Computed values

Crystal, Case, Functional, Remark, Zn 1s BE shift (initial state only) vs. mean Zn BE of the defect-free film [eV], Initial-state Zn 1s core-level shift (CLS) from the same atom's binding energy in the pristine structure [eV]
amorphous Ga-Zn oxide (Ga:Zn = 1:5), "Zn atom (bonded to 4 O; 3.18 Å from the defect) at interstitial H (charge -1; as H on metal; nearest metals Zn at 1.6 Å, Ga at 2.6 Å, Zn at 2.7 Å, Zn at 3.0 Å and Ga at 3.0 Å)", r²SCAN, "not checked against measurements; a learned potential made the glass; usually not the lowest form at this charge; includes a lasting rearrangement of the glass; without the cell's charged background, about 0.2 eV higher per unit of positive charge; with the core hole its sign may differ", -0.17, 0.07
amorphous In-Zn-O with In:Zn = 1:2, "Zn atom (neighbours O at 1.88, 1.98 and 2.08 Å; H at 1.60 Å; nearest metal Zn at 2.58 Å; 1.6 Å from the defect) at interstitial H (charge -1; as H on metal; nearest metals Zn at 1.6 Å, Zn at 1.7 Å, Zn at 3.2 Å, Zn at 3.2 Å and Zn at 3.2 Å)", r²SCAN, "not checked against measurements; a learned potential made the glass; usually not the lowest form at this charge; without the cell's charged background, about 0.2 eV higher per unit of positive charge; with the core hole its sign may differ", 0.56, 0.25
amorphous Ga-Zn-O with Ga:Zn = 1:2, "Zn atom (bonded to 4 O; 3.91 Å from the defect) at an O vacancy holding two H (charge +2; as one H on metal and a hydroxyl; the missing O was bonded to 1 Ga and 3 Zn; nearest metals Zn at 1.7 Å, Zn at 2.0 Å, Zn at 2.9 Å, Ga at 3.0 Å and Zn at 3.1 Å)", r²SCAN, "not checked against measurements; a learned potential made the glass; includes a lasting rearrangement of the glass; without the cell's charged background, about 0.2 eV higher per unit of positive charge; with the core hole its sign may differ", -0.41, 0.02
amorphous In-Zn-O with In:Zn = 2:1, "Zn atom (bonded to 4 O; 3.54 Å from the defect) at two interstitial H from a split H2 (charge 0; as one H on metal and a hydroxyl; the metals nearest to either H are Zn at 1.8 Å, In at 2.0 Å, Zn at 2.5 Å, In at 2.6 Å and In at 2.6 Å)", r²SCAN, not checked against measurements; a learned potential made the glass; with the core hole its sign may differ, 0.35, 0.01
amorphous In-Zn oxide (In:Zn = 1:5), "Zn atom (bonded to 4 O; 2.93 Å from the defect) at interstitial H (charge -1; as a hydroxyl; nearest metals Zn at 2.4 Å, Zn at 2.6 Å, Zn at 2.7 Å, Zn at 2.9 Å and Zn at 3.0 Å)", r²SCAN, "not checked against measurements; a learned potential made the glass; it may ionize in a larger cell; metals trap two of the electrons, and in HSE06 such forms are almost never as stable as charge +1; without the cell's charged background, about 0.2 eV higher per unit of positive charge; with the core hole its sign may differ", 0.04, 0.02
amorphous In-Zn-O with In:Zn = 5:1, "Zn atom (bonded to 4 O; to 5 O without the defect; 2.81 Å from the defect) at an O vacancy holding two H (charge +2; as one H on metal and a hydroxyl; the missing O was bonded to 3 In; nearest metals In at 2.0 Å, In at 2.3 Å, In at 2.7 Å, Zn at 2.8 Å and In at 3.5 Å)", r²SCAN, "not checked against measurements; a learned potential made the glass; without the cell's charged background, about 0.2 eV higher per unit of positive charge; with the core hole its sign may differ", 0.17, 0.20
amorphous In-Zn-O with In:Zn = 1:1, "Zn atom (bonded to 4 O; 3.74 Å from the defect) at an O vacancy (charge +2; the missing O was bonded to 1 In and 2 Zn; nearest metals Zn at 2.0 Å, In at 2.1 Å, Zn at 2.4 Å, Zn at 3.4 Å and Zn at 3.4 Å)", r²SCAN, "not checked against measurements; a learned potential made the glass; includes a lasting rearrangement of the glass; without the cell's charged background, about 0.2 eV higher per unit of positive charge; with the core hole its sign may differ", 0.20, 0.13
"amorphous multicomponent oxide with In, Ga and Zn cations in a mole ratio of 3:1:2", "Zn atom (bonded to 5 O; 3.77 Å from the defect) at interstitial H (charge +1; as a hydroxyl; nearest metals Zn at 2.5 Å, In at 2.5 Å, In at 2.8 Å, In at 2.9 Å and Ga at 2.9 Å)", r²SCAN, "not checked against measurements; a learned potential made the glass; without the cell's charged background, about 0.2 eV higher per unit of positive charge; with the core hole its sign may differ", 0.01, 0.17
amorphous Ga-Zn-O with Ga:Zn = 2:1, "Zn atom (bonded to 3 O and 1 H; to 5 O without the defect; 1.93 Å from the defect) at an O vacancy holding two H (charge 0; as two H on metals; the missing O was bonded to 2 Ga and 2 Zn; nearest metals Ga at 2.2 Å, Ga at 2.4 Å, Zn at 2.5 Å, Zn at 2.6 Å and Ga at 3.6 Å)", r²SCAN, not checked against measurements; a learned potential made the glass; with the core hole its sign may differ, 0.89, 0.69
amorphous In-Zn oxide (In:Zn = 1:3), "Zn atom (bonded to 3 O and 1 H; to 4 O without the defect; 1.78 Å from the defect) at an O vacancy holding one H (charge +1; as H on metal; the missing O was bonded to 4 Zn; nearest metals Zn at 1.9 Å, Zn at 2.0 Å, Zn at 2.1 Å, Zn at 2.7 Å and Zn at 3.4 Å)", r²SCAN, "not checked against measurements; a learned potential made the glass; without the cell's charged background, about 0.2 eV higher per unit of positive charge; with the core hole its sign may differ", 0.81, 0.70
"amorphous multicomponent oxide with In, Ga and Zn cations in a mole ratio of 2:1:3", "Zn atom (bonded to 4 O; 2.49 Å from the defect) at interstitial H (charge -1; as a hydroxyl; nearest metals Zn at 2.5 Å, Zn at 2.6 Å, Zn at 2.6 Å, Ga at 2.7 Å and In at 2.7 Å)", r²SCAN, "not checked against measurements; a learned potential made the glass; it may ionize in a larger cell; metals trap two of the electrons, and in HSE06 such forms are almost never as stable as charge +1; without the cell's charged background, about 0.2 eV higher per unit of positive charge; with the core hole its sign may differ", -0.02, -0.28
amorphous InGaZnO4 of low density (4.75 g/cm³), "Zn atom (bonded to 4 O; 3.71 Å from the defect) at an O vacancy with one H 4.1 Å away (charge +1; as H on metal; the missing O was bonded to 2 Ga and 1 Zn; the metals nearest to the vacant site are Zn at 2.0 Å, Ga at 2.5 Å, Ga at 3.3 Å, In at 3.6 Å and In at 3.7 Å)", r²SCAN, "not checked against measurements; a learned potential made the glass; includes a lasting rearrangement of the glass; without the cell's charged background, about 0.2 eV higher per unit of positive charge; with the core hole its sign may differ", 0.25, -0.17